Computed values

Q: What does r²SCAN+D3(BJ)+SOC give for Cs$_{5}$HBr$_{4}$ in I4/mmm?
A: The theoretical E$_{g}$ is 3.16 eV.